tetragonal BaLaFe2O6 in P4/mmm / PET-OMat-S (machine-learned potential) / mean atomic volume: 13 Å³/atom
tetragonal TiZnCd2 in P4/mmm / r²SCAN / VRH Poisson's ratio: 0.338
orthorhombic PbSnS2 in Amm2, -0.5% equibiaxial strain in (001) / rVV10 / effective mass of electrons: 0.24 m₀
monoclinic CaCoF5 in C2/m, -1% equibiaxial strain in (001) / GGA-PBEsol / mean atomic volume: 14 Å³/atom
V5RhAl2 in P-4m2 / r²SCAN / reflectance at 589 nm: 60.90 % / real part of the complex refractive index at 589 nm: 3.417 / Im(ñ) at 589 nm: 3.930 / real part of the complex refractive index at 193 nm: 1.184 / Im(ñ) at 193 nm: 2.041
tetragonal AlGa2 in I4/mmm, keeping the InGa2 lattice / r²SCAN+SOC / computed band-gap energy: 0.0 eV
tetragonal RuRh2Al3 in P4/mmm, keeping the RuRh2Ga3 lattice / r²SCAN / electronic density of states near the Fermi level (within about 0.2 eV): 0.271 states/eV per atom
ZrPdPb in F-43m, on the lattice of TiPdPb / GGA-PBEsol / bulk modulus K: 174 GPa
monoclinic In3GaSe3S in Cm, +1% equibiaxial strain in (100) / HSE06+D3 / mean atomic volume: 28 Å³/atom
Sr4Cd3Ga in Pmm2 / r²SCAN / mass density: 4.604 g/cc / mean distance to the closest neighbouring atom: 3.195 Å / cell parameter a: 4.434 Å / b lattice parameter: 4.958 Å / lattice constant c: 12.43 Å / average nearest-neighbor distance at the 2-coordinate Cd site: 2.976 Å
tetragonal CdBe2HgTe4 in I-42m / mTASK / effective mass of electrons: 0.27 m₀
rhombohedral NaN3 in R-3m / HSEsol / computed band-gap energy: 5.3 eV